[AM05] Na2Ga2GeS6 (Fdd2): calculated band gap = 2.77 eV [measured: band gap = 3.29 eV (orthorhombic)]
[rVV10] cubic Pd2TiIn (Fm-3m): volume = 17.1 Å³/atom
[PET-OMATPES (a learned potential that was trained on r²SCAN), at its own relaxed structure and not DFT's] orthorhombic chromium monoboride (Cmcm): formation energy = -0.54 eV/atom [measured: formation enthalpy = -75.3 kJ/mol (298.15 K)]
[DFT-HSE06] tetragonal Cs5P5Se12 (P-4): calculated band gap = 2.40 eV [measured: optical gap = 2.17 eV (approximate, absorption edge)]